Computed values

| formula | space group | system | method | remark | surface energy σ [J m-2] | lab value |
|---|---|---|---|---|---|---|
| (100) ordered Hf0.25Ti0.75 surface | Imm2 | 9.0 Å thick film | PBE | doubtful: it includes the strain energy of another functional's geometry | 2.0 | - |
| (010) PdSeS surface | Pca21 | 11.7 Å thick film | rev-vdW-DF2 | doubtful: it includes the strain energy of another functional's geometry | 0.8 | - |
| (100) Ti2CSi surface | Pmn21 | 4.5 Å thick film | PBEsol | doubtful: it includes the strain energy of another functional's geometry | 2.7 | - |
| (11-20) α-Ti surface | P63/mmc | 8.8 Å thick film | WC | doubtful: it includes the strain energy of another functional's geometry | 2.1 | Ti (P63/mmc): mean surface energy 1.7 J/m² |
| (11-20) ZnLi2Si3 surface | P3m1 | 4.1 Å thick film | optB86b-vdW | doubtful: it includes the strain energy of another functional's geometry | 0.9 | - |
| (010) NiPdGeSi surface | Pmn21 | 5.5 Å thick film | PBE | doubtful: it includes the strain energy of another functional's geometry | 1.3 | - |
| (001) SnZnO3 surface | C2/m | 17.6 Å thick film | SevenNet-0 (machine-learned potential) | - | 0.6 | - |
| (110) Au2Mn surface | I4/mmm | 11.8 Å thick film | PBE | doubtful: it includes the strain energy of another functional's geometry | 1.3 | - |
| (001) MnLaSi2 surface | Cmcm | 8.1 Å thick film | PBE | - | 1.3 | - |
| monoclinic HfO2 | P21/c | (001) surface, 5.2 Å film | TPSS | doubtful: it includes the strain energy of another functional's geometry | 1.4 | - |
| (100) ordered In0.5Ga0.5As surface | Pmn21 | 12.4 Å thick film | PET-OMat-S (machine-learned potential) | - | 0.4 | - |
| PbSn4SeTe4 | I4mm | (110) surface, 12.8 Å film | PET-MAD-S 1.6 (machine-learned potential) | - | 0.1 | - |
| (001) Ruddlesden-Popper RuBa2O4 surface | - | 6.7 Å thick film | PBE | - | 0.4 | - |
| (100) MnKP surface | P4/nmm | 5.7 Å thick film | PBE | not the ground state | 0.7 | - |
| (110) Mo3W2Ta2 surface | C2/m | 8.7 Å thick film | PET-OMAD-S (machine-learned potential) | - | 3.4 | - |
| (110) SnTiSe4 surface | Imma | 8.0 Å thick film | PBE | - | 0.2 | - |